Calculated properties

According to DFT (PBE), MnVZr (Imma) has an energy of formation of -0.19 eV/atom.
According to SevenNet-0 (machine-learned potential), Ti4Al2CN (P-3m1) has an energy of formation of -1.00 eV/atom.